DFT results

Q: What does HSE06 give for a vacancy on the Si sublattice in AgCuHgSiS4 (I-4, no. 82)?
A: The charge-state transition level (−4/−2) referenced to the VBM is 1.23 eV and the charge-state transition level (−4/−2) under the CBM is 0.23 eV.

Q: What does r2SCAN with HSE06 band edges give for N incorporated on the S sublattice in Cu2CdGeSe3S (Cm, no. 8)?
A: The charge-state transition level (−1/0) referenced to the VBM is 0.04 eV and the charge-state transition level (−1/0) under the CBM is 0.98 eV.

Q: What does r2SCAN with HSE06 band edges give for Al incorporated on the Ge sublattice in ZnBeGe2N4 (I-4, no. 82) (2d position, fractional coordinates 0, 0.5, 0.75) (remark: further charges may be stable)?
A: The charge-state transition level (−1/0) referenced to the VBM is 0.43 eV and the charge-state transition level (−1/0) under the CBM is 3.39 eV.

Q: What does HSE06 give for a vacancy on the As sublattice in MgSiAsP (Cc, no. 9)?
A: The charge-state transition level (+2/+3) referenced to the VBM is 0.24 eV, the charge-state transition level (+2/+3) under the CBM is 1.62 eV, the charge-state transition level (+1/+2) referenced to the VBM is 0.30 eV, the charge-state transition level (+1/+2) under the CBM is 1.57 eV, the charge-state transition level (0/+1) referenced to the VBM is 0.89 eV and the charge-state transition level (0/+1) under the CBM is 0.98 eV.

Q: What does HSE06 give for N incorporated on the Se sublattice in Ag2Al2Se3S (C2, no. 5) (direct coordinates 0.25 0.73 0.72, Wyckoff symbol 4c) (remark: further charges may be stable)?
A: The charge-state transition level (−1/0) referenced to the VBM is 0.33 eV and the charge-state transition level (−1/0) under the CBM is 2.17 eV.

Q: What does HSE06 give for La incorporated on the Ba sublattice in Ba3ZnON2 (P4/mmm, no. 123) (site multiplicity 2, Wyckoff letter h, frac. coords 0.5 0.5 0.28) (remark: further charges may be stable)?
A: The charge-state transition level (0/+1) referenced to the VBM is 1.29 eV and the charge-state transition level (0/+1) under the CBM is 0.00 eV.

Task: estimate the r2SCAN result for vanadium incorporated on the Si sublattice adjacent to a vacancy on the Si sublattice in 4H-SiC (P63mc, no. 186) (remark: V_Si–v_Si(-4) may not be converged; V_Si–v_Si can rearrange into a lower defect).
Answer: charge-state transition level (−4/−3) referenced to the VBM 2.81 eV

Q: What does HSE06 give for interstitial H in Tb2SiCl2 (P-3m1, no. 164) (remark: 4f levels left out)?
A: The charge-state transition level (0/+1) referenced to the VBM is 0.19 eV and the charge-state transition level (0/+1) under the CBM is 0.00 eV.

Q: What does r2SCAN with HSE06 band edges give for a vacancy on the Pr sublattice in lambda-PrBO3 (remark: further charges may be stable; 4f levels left out)?
A: The charge-state transition level (−3/−2) referenced to the VBM is 2.10 eV and the charge-state transition level (−3/−2) under the CBM is 4.25 eV.

Task: estimate the r2SCAN with HSE06 band edges result for P incorporated on the N sublattice in Ca(N3)2 (Fddd, no. 70) (16g site at (0.12, 0.12, 0.5)).
Answer: charge-state transition level (0/+1) referenced to the VBM 0.85 eV, charge-state transition level (0/+1) under the CBM 3.92 eV, charge-state transition level (−1/0) referenced to the VBM 2.98 eV, charge-state transition level (−1/0) under the CBM 1.79 eV, charge-state transition level (−2/−1) referenced to the VBM 3.60 eV and charge-state transition level (−2/−1) under the CBM 1.16 eV

Task: estimate the r2SCAN with HSE06 band edges result for Si on N's site in orthorhombic MgSiN2 (Pna21) (site 4a at 0.11 0.16 0.42) (remark: further charges may be stable).
Answer: charge-state transition level (+2/+3) referenced to the VBM 0.75 eV, charge-state transition level (+2/+3) under the CBM 4.78 eV, charge-state transition level (+1/+2) referenced to the VBM 1.40 eV, charge-state transition level (+1/+2) under the CBM 4.13 eV, charge-state transition level (0/+1) referenced to the VBM 1.83 eV and charge-state transition level (0/+1) under the CBM 3.70 eV

Task: estimate the DD-RSH-CAM result for N incorporated on the Te sublattice in stannite-type Cu2CdGeTe4.
Answer: charge-state transition level (−1/0) referenced to the VBM 0.04 eV and charge-state transition level (−1/0) under the CBM 0.77 eV